Computed values

Crystal  Symmetry  System  Functional  Ionisation energy [eV]
Cu2CdSnSeS3 (20-1)  No. 8  CdSnS2 termination above Cu2SeS, from the bulk band edges  DFT-HSE06  5.5
CaTe2O5  P21/c  (010) surface, ending in O (out of TeO) over Ca, Te, Te (out of TeO) and O, from the bulk band edges  DFT-HSE06  6.7
K2PdAs2  Cmcm  (010) surface, ending in K over 2 As, from the bulk band edges  DFT-HSE06  2.4
weberite Na2NiCrF7 (011)  -  F (out of 3 F) termination above F, from the bulk band edges  DFT-HSE06  8.9